{"compound": "CrSeTe", "space_group": "P3m1", "method": "PET-OMat-S (machine-learned potential)", "remark": "doubtful: it includes the strain energy of another functional's geometry", "formation energy [eV per atom]": -0.33}
{"compound": "beta-Ge3N4(0001) slab", "space_group": "P63/m", "system": "7.7 Å thick film", "method": "DFT-PBE", "remark": "doubtful: it includes the strain energy of another functional's geometry", "surface energy [J/m²]": 1.95}
{"compound": "Si2CSn", "space_group": "Cm", "method": "DFT-PBE", "remark": "doubtful: it includes the strain energy of another functional's geometry", "formation energy [eV per atom]": 0.46}
{"compound": "W-Mo-Pt-Ag compound WMo3Pt2Ag2", "space_group": "Pm", "method": "rev-vdW-DF2", "density of states within about 0.4 eV of the Fermi level [states/eV per atom]": 0.804}